Simulation summary

We ran r2SCAN+U on Mg6ZnVO8 (#123) and found that its heat of formation is -2.74 eV/atom.